We ran r²SCAN on triclinic LiB5CH5 in P-1, triclinic and found that its magnetic moment per atom is 0.00 μB/atom. When CuZnGe in F-43m is calculated with r²SCAN, the magnetic moment per atom is 0.00 μB/atom. When FeIr3 in Cmmm is calculated with r²SCAN, the magnetic moment per atom is 0.00 μB/atom. When cubic Na2AgPb in F-43m, cubic is calculated with GGA-PBEsol, the magnetic moment per atom is 0.00 μB/atom. When hexagonal Zr6RuPbSe in P-6, hexagonal is calculated with GGA-PBEsol, the magnetic moment per atom is 0.00 μB/atom. We ran r²SCAN on hexagonal BaNi2 in P6/mmm, hexagonal and found that its magnetic moment per atom is 0.00 μB/atom. We ran r²SCAN on tetragonal AgCu5S4 in P-4, tetragonal (remark: the magnetic order is undecided) and found that its magnetic moment per atom is 0.11 μB/atom. We ran r²SCAN on monoclinic SmThN2Br in P2/m, monoclinic (remark: 4f moments left out) and found that its magnetic moment per atom is 0.00 μB/atom. We ran r²SCAN on rhombohedral Ba2TiPoO6 in R-3, rhombohedral and found that its magnetic moment per atom is 0.00 μB/atom. We ran r²SCAN on cubic Th3P4 in I-43d, cubic and found that its magnetic moment per atom is 0.00 μB/atom. We ran r²SCAN on tetragonal BeB2S4 in P42/m, tetragonal and found that its magnetic moment per atom is 0.00 μB/atom. When rhombohedral Li9Cu5Si5 in R3m, rhombohedral is calculated with r²SCAN, the magnetic moment per atom is 0.00 μB/atom. When hexagonal Hf3N2S in P-6m2, hexagonal is calculated with r²SCAN, the magnetic moment per atom is 0.00 μB/atom. We ran r²SCAN on rhombohedral Li2BaCd2Ge2 in R-3m, rhombohedral and found that its magnetic moment per atom is 0.00 μB/atom. When malayaite (CaSnSiO5) is calculated with HSE, the magnetic moment per atom is 0.00 μB/atom. When tetragonal TlHCl2 in I4/mcm, tetragonal is calculated with r²SCAN, the magnetic moment per atom is 0.00 μB/atom. We ran r2SCAN+rVV10 on monoclinic Li2Ga2TeSe3 in C2, monoclinic and found that its magnetic moment per atom is 0.00 μB/atom. When tetragonal LaRu2Ge2 in I4/mmm, tetragonal is calculated with r²SCAN, the magnetic moment per atom is 0.00 μB/atom. We ran r²SCAN on RhCuH2 in P3m1 and found that its magnetic moment per atom is 0.00 μB/atom. We ran r²SCAN on rhombohedral BaSn4P5 in R-3m, rhombohedral and found that its magnetic moment per atom is 0.00 μB/atom. We ran r²SCAN on rhombohedral NaLiPb2F6 in R3, rhombohedral and found that its magnetic moment per atom is 0.00 μB/atom. When tetragonal KCuTe2 in I4/mmm, tetragonal is calculated with r2SCAN+rVV10, the magnetic moment per atom is 0.00 μB/atom. When YNiAl in P-62m is calculated with r²SCAN, the magnetic moment per atom is 0.00 μB/atom. When tetragonal Pd3CuH2 in P-4m2, tetragonal is calculated with r²SCAN, the magnetic moment per atom is 0.00 μB/atom. When rhombohedral VAl3Ge in R-3m, rhombohedral is calculated with r²SCAN, the magnetic moment per atom is 0.00 μB/atom. When cubic Cs2PbI6 in Fm-3m, cubic is calculated with r2SCAN+rVV10, the magnetic moment per atom is 0.00 μB/atom. When rhombohedral Ca2La2N3 in R-3m, rhombohedral is calculated with r²SCAN, the magnetic moment per atom is 0.00 μB/atom. When NaLuRuH6 in F-43m is calculated with r²SCAN, the magnetic moment per atom is 0.00 μB/atom. When tetragonal PbWO4 in I41/amd, tetragonal is calculated with r²SCAN, the magnetic moment per atom is 0.00 μB/atom. We ran GGA-PBEsol on trigonal Ac3Pt in P-3m1, trigonal and found that its magnetic moment per atom is 0.00 μB/atom. We ran r2SCAN+rVV10 on vacancy-ordered double perovskite Cs2TiBr6 and found that its magnetic moment per atom is 0.00 μB/atom. When tetragonal Th2O2SeS in P4mm, tetragonal is calculated with r²SCAN, the magnetic moment per atom is 0.00 μB/atom.